r2SCAN+SOC run on rhombohedral Sc8C3O (R-3m), Mo-on-Sc substitution (Mo(Sc)) (next to 3 C), 1 in 16 finished: DOS near EF (about ±0.4 eV) = 0.606 states/eV per atom
SCAN+rVV10 run on tetragonal VRuAg2 (101) surface (P4/nmm), 8.6 Å film (remark: doubtful: it includes the strain energy of another functional's geometry) finished: surface energy = 2.17 J/m²
PET-OMat-S (machine-learned potential) run on monoclinic Pd3Se4 (C2/m) finished: B0 = 68 GPa
r2SCAN+rVV10 run on orthorhombic BaScAgS2Se (110) surface (Cmcm), 11.5 Å film finished: E_vac − E_VBM = 4.76 eV
PBEsol run on tetragonal BaAg3In4 (P4/mmm), neutral vacant Ag site (Va(Ag)) (8-fold site), 32-atom cell, from the pure elements finished: defect formation enthalpy ΔHf = 0.50 eV
r2SCAN run on rhombohedral MgNi4Ga3 (R-3m), Si-on-Ga substitution (Si(Ga)) (8-fold site), 1 in 12 finished: ΔE_sub = -0.24 eV
r2SCAN+D3(BJ)-ATM run on monoclinic ZnN6 (C2), Si-on-N substitution (Si(N)) (site 6 of 8), 1 in 48 finished: net spin magnetization integrated over the cell = 1 Bohr magnetons, maximum site-projected spin moment = 0.260 Bohr magnetons
r2SCAN+SOC run on rhombohedral Au2SbTe (R-3m) finished: mean atomic volume = 23.5 A^3/atom